DFT results

lutetium dihydride, (111)-oriented film, about 14 Å thick, with I for the outermost H by DFT-PBE -> height between the outermost atoms 15.72 Å, distance from a replaced site to the nearest atom of the rest of the film 2.976 Å